First-principles data

[MACE-MPA-0+D3(BJ) (machine-learned potential)] ZrNBr (space group R-3m): C11 = 169.7 GPa, C12 = 78.99 GPa, C13 = 19.90 GPa, C33 = 42.42 GPa, C44 = -0.47 GPa
[MACE-MPA-0 (machine-learned potential)] Ti₃Ir₂Cu intermetallic (space group P-3m1): C11 = 254.0 GPa, C12 = 163.1 GPa, C13 = 131.6 GPa, C33 = 287.6 GPa, C44 = 19.46 GPa
[r2SCAN] MgY₃Sn₂ intermetallic (space group P4/mmm) (remark: doubtful: the cell is unstable against strain in DFT): C11 = 22.57 GPa, C12 = 91.62 GPa, C13 = 53.07 GPa, C33 = 68.91 GPa, C44 = -13.66 GPa
[SevenNet-l3i5 (machine-learned potential)] Zr₃IrCo₂ intermetallic (space group P-3m1) (remark: not the ground state): C11 = 179.6 GPa, C12 = 180.0 GPa, C13 = 147.2 GPa, C33 = 219.3 GPa, C44 = 18.70 GPa
[SevenNet-l3i5 (machine-learned potential)] NiCu₃Al intermetallic (space group I4mm) (remark: doubtful: the cell is unstable against strain in DFT): C11 = 112.5 GPa, C12 = 139.9 GPa, C13 = 127.2 GPa, C33 = 186.9 GPa, C44 = 66.31 GPa
[r2SCAN] Nb (space group Fm-3m) (remark: doubtful: the cell is unstable against strain in DFT): C11 = -15.76 GPa, C12 = 261.4 GPa, C44 = -41.49 GPa
[MACE-MPA-0 (machine-learned potential)] Zr3Ir (space group Pm-3n) (remark: doubtful: the cell is unstable against strain in DFT): C11 = 181.1 GPa, C12 = 122.9 GPa, C44 = -11.90 GPa
[MACE-MPA-0 (machine-learned potential)] LaAu₂Cd₂ intermetallic (space group I4/mmm): C11 = 68.93 GPa, C12 = 68.73 GPa, C13 = 49.69 GPa, C33 = 106.0 GPa, C44 = 22.64 GPa
[r2SCAN] Ag2BrI (space group P4/mmm), on the lattice of Na2BrI: C11 = 30.65 GPa, C12 = 10.67 GPa, C13 = 18.80 GPa, C33 = 20.03 GPa, C44 = 9.26 GPa
[PET-OMat-S (machine-learned potential)] CoNiCu₉Al intermetallic (space group P3m1): C11 = 254.0 GPa, C12 = 111.5 GPa, C13 = 73.68 GPa, C33 = 289.0 GPa, C44 = 33.50 GPa
[MACE-MPA-0 (machine-learned potential)] MoRuCu intermetallic (space group I4mm) (remark: doubtful: the cell is unstable against strain in DFT): C11 = 232.7 GPa, C12 = 246.0 GPa, C13 = 195.3 GPa, C33 = 366.9 GPa, C44 = 114.8 GPa
[MACE-MPA-0 (machine-learned potential)] AuSO₄ (space group I-4): C11 = -35.52 GPa, C12 = 149.7 GPa, C13 = 22.24 GPa, C33 = 41.23 GPa, C44 = 17.07 GPa
[LDA+U] iron oxide FeO₄ (space group I-42m): C11 = 56.76 GPa, C12 = 7.79 GPa, C13 = 20.79 GPa, C33 = 62.30 GPa, C44 = 11.19 GPa
[SevenNet-0 (machine-learned potential)] yttrium palladium bismuth arsenide Y₂Pd₁₂BiAs (space group I4/mmm): C11 = 134.6 GPa, C12 = 143.5 GPa, C13 = 101.8 GPa, C33 = 152.3 GPa, C44 = 32.87 GPa
[SevenNet-0 (machine-learned potential)] CdSn₃Se₂Te₂ (space group R3m): C11 = 46.71 GPa, C12 = 37.14 GPa, C13 = 24.38 GPa, C33 = 37.43 GPa, C44 = 7.04 GPa
[PET-OMAD-S (machine-learned potential)] Au₂In₂Sn intermetallic (space group P3m1): C11 = 69.02 GPa, C12 = 73.58 GPa, C13 = 50.21 GPa, C33 = 61.93 GPa, C44 = 8.32 GPa
[SevenNet-l3i5 (machine-learned potential)] MoNb9 (space group P4/mmm): C11 = 233.3 GPa, C12 = 155.5 GPa, C13 = 152.1 GPa, C33 = 230.1 GPa, C44 = -5.22 GPa
[PET-OMat-S (machine-learned potential)] In₂Ga₃N₄Sb (space group R3m): C11 = 159.4 GPa, C12 = 68.61 GPa, C13 = 31.90 GPa, C33 = 112.2 GPa, C44 = -2.30 GPa
[r2SCAN] calcium scandium telluride CaSc₂Te₄ (space group I422) (remark: doubtful: the cell is unstable against strain in DFT): C11 = 17.41 GPa, C12 = 33.13 GPa, C13 = 12.84 GPa, C33 = 82.33 GPa, C44 = -6.26 GPa
[MACE-MPA-0 (machine-learned potential)] Ta₅Au₃ intermetallic (space group P4/mmm): C11 = 277.9 GPa, C12 = 130.6 GPa, C13 = 139.5 GPa, C33 = 229.7 GPa, C44 = 49.19 GPa
[PBEsol] Ti2CoRuSi2 (space group R3m) (remark: doubtful: the cell is unstable against strain in DFT): C11 = 265.0 GPa, C12 = 120.7 GPa, C13 = 130.0 GPa, C33 = 174.8 GPa, C44 = -2300 GPa
[PBEsol] Na2O (space group R-3m): C11 = 78.26 GPa, C12 = 17.88 GPa, C13 = 2.63 GPa, C33 = 7.43 GPa, C44 = -0.46 GPa
[PET-OMAD-S (machine-learned potential)] sodium lithium zinc telluride NaLiZnTe₂ (space group I-4m2) (remark: doubtful: the cell is unstable against strain in DFT): C11 = 59.29 GPa, C12 = 6.00 GPa, C13 = 10.34 GPa, C33 = 50.68 GPa, C44 = -7.89 GPa
[PBEsol] PbPo (space group F-43m) (remark: doubtful: the cell is unstable against strain in DFT): C11 = 26.81 GPa, C12 = 24.97 GPa, C44 = -7.73 GPa
[r2SCAN] MgNbFe₂ intermetallic (space group Fm-3m) (remark: doubtful: the cell is unstable against strain in DFT): C11 = 80.28 GPa, C12 = 107.7 GPa, C44 = 60.45 GPa
[PET-OMAD-S (machine-learned potential)] titanium silicide TiSi (space group P4/mmm), on the lattice of TiAl: C11 = 181.4 GPa, C12 = 4.39 GPa, C13 = 28.85 GPa, C33 = 172.0 GPa, C44 = 50.65 GPa
[MACE-MPA-0 (machine-learned potential)] titanium iridium nickel silicide Ti₃IrNi₃Si₅ (space group R3m): C11 = 185.4 GPa, C12 = 111.3 GPa, C13 = 114.6 GPa, C33 = 168.3 GPa, C44 = -36.90 GPa
[PBEsol] NaCa2AlSe4 (space group I-42m) (remark: doubtful: the cell is unstable against strain in DFT): C11 = 67.97 GPa, C12 = 24.77 GPa, C13 = 20.44 GPa, C33 = 15.70 GPa, C44 = 4.90 GPa
[PET-MAD-S 1.6 (machine-learned potential)] Hf2Pb2C (space group R-3m): C11 = 161.3 GPa, C12 = 61.32 GPa, C13 = 32.24 GPa, C33 = 27.96 GPa, C44 = -9.96 GPa
[MACE-MPA-0 (machine-learned potential)] TiRhPtZn intermetallic (space group I-4m2): C11 = 279.9 GPa, C12 = 90.35 GPa, C13 = 161.5 GPa, C33 = 271.6 GPa, C44 = 78.13 GPa, ω_max(Γ) of the simulation cell = 260.3 cm⁻¹
[SevenNet-l3i5 (machine-learned potential)] BaInVF6 (space group P312): C11 = 13.66 GPa, C12 = 62.25 GPa, C13 = 9.66 GPa, C33 = 14.69 GPa, C44 = 5.37 GPa
[HSE06] IrAg intermetallic (space group Pm-3m) (remark: doubtful: the cell is unstable against strain in DFT): C11 = 148.6 GPa, C12 = 230.3 GPa, C44 = 81.28 GPa